G0W0@r2SCAN gives CdHg2MgSe4 (No. 121) an electrons' onset of fast impact ionisation by G0W0 of 6.87 eV, a calculated band gap by G0W0, as the ionisation rates use it of 1.25 eV, a holes' onset of fast impact ionisation by G0W0 of 3.9 eV and a lifetime of electrons 15 eV above the conduction bottom by G0W0 of 0.64 fs.

When AsRuS (P21/c) is measured, the optical gap is 1.2 eV (arsenopyrite type, 298 K, approximate, diffuse reflectance). G0W0@r2SCAN gives ruarsite (AsRuS) an electrons' onset of fast impact ionisation by G0W0 of 3.64 eV, a calculated band gap by G0W0, as the ionisation rates use it of 1.34 eV, a holes' onset of fast impact ionisation by G0W0 of 3.0 eV and a lifetime of electrons 15 eV above the conduction bottom by G0W0 of 0.61 fs.

G0W0@r2SCAN predicts that Sr3WO6 (tristrontium tungstate) (No. 14) has an electrons' onset of fast impact ionisation by G0W0 of 9.62 eV, a calculated band gap by G0W0, as the ionisation rates use it of 5.21 eV, a holes' onset of fast impact ionisation by G0W0 of 14.1 eV and a lifetime of electrons 15 eV above the conduction bottom by G0W0 of 1.26 fs.

G0W0@r2SCAN predicts that Cd3STe2 (No. 36) has an electrons' onset of fast impact ionisation by G0W0 of 6.79 eV, a holes' onset of fast impact ionisation by G0W0 of 7.5 eV, a lifetime of electrons 15 eV above the conduction bottom by G0W0 of 0.59 fs and a calculated band gap by G0W0, as the ionisation rates use it of 1.98 eV.

G0W0@r2SCAN gives AlCNSi (No. 156) an electrons' onset of fast impact ionisation by G0W0 of 8.87 eV, a calculated band gap by G0W0, as the ionisation rates use it of 4.93 eV, a holes' onset of fast impact ionisation by G0W0 of 7.7 eV and a lifetime of electrons 15 eV above the conduction bottom by G0W0 of 1.05 fs.

G0W0@r2SCAN predicts that InI2 (indium diiodide) (No. 52) has an electrons' onset of fast impact ionisation by G0W0 of 7.5 eV, a calculated band gap by G0W0, as the ionisation rates use it of 3.78 eV, a holes' onset of fast impact ionisation by G0W0 of 11.5 eV and a lifetime of electrons 15 eV above the conduction bottom by G0W0 of 0.79 fs.

G0W0@r2SCAN predicts that HgGa4P4Se (R3m) has an electrons' onset of fast impact ionisation by G0W0 of 5.6 eV, a calculated band gap by G0W0, as the ionisation rates use it of 1.83 eV, a holes' onset of fast impact ionisation by G0W0 of 4.8 eV and a lifetime of electrons 15 eV above the conduction bottom by G0W0 of 0.54 fs.

G0W0@r2SCAN predicts that CdMg2O3 (No. 164) has an electrons' onset of fast impact ionisation by G0W0 of 12.06 eV, a calculated band gap by G0W0, as the ionisation rates use it of 4.40 eV, a holes' onset of fast impact ionisation by G0W0 of 16.9 eV and a lifetime of electrons 15 eV above the conduction bottom by G0W0 of 3.76 fs.

G0W0@r2SCAN predicts that orthorhombic distrontium silicide (No. 62) has an electrons' onset of fast impact ionisation by G0W0 of 2.95 eV, a calculated band gap by G0W0, as the ionisation rates use it of 0.94 eV and a lifetime of electrons 15 eV above the conduction bottom by G0W0 of 0.27 fs.

G0W0@r2SCAN gives BeK2O2 (No. 14) an electrons' onset of fast impact ionisation by G0W0 of 11.01 eV, a calculated band gap by G0W0, as the ionisation rates use it of 5.93 eV and a lifetime of electrons 15 eV above the conduction bottom by G0W0 of 1.73 fs.

G0W0@r2SCAN gives S4Sn3Sr (No. 166) an electrons' onset of fast impact ionisation by G0W0 of 4.52 eV, a calculated band gap by G0W0, as the ionisation rates use it of 0.71 eV, a holes' onset of fast impact ionisation by G0W0 of 4.5 eV and a lifetime of electrons 15 eV above the conduction bottom by G0W0 of 0.43 fs.

G0W0@r2SCAN gives CdI2-type silicon disulfide an electrons' onset of fast impact ionisation by G0W0 of 8.14 eV, a calculated band gap by G0W0, as the ionisation rates use it of 2.74 eV, a holes' onset of fast impact ionisation by G0W0 of 4.5 eV and a lifetime of electrons 15 eV above the conduction bottom by G0W0 of 0.85 fs.